{"compound": "ordered Ge1.5Si0.5Te3", "space_group": "R-3, no. 148", "method": "r2SCAN+rVV10", "net magnetic moment μ [μ_B/atom]": 0.00}
{"compound": "Sc2SnSe4", "space_group": "Cmcm, no. 63", "method": "r2SCAN+rVV10", "net magnetic moment μ [μ_B/atom]": 0.00}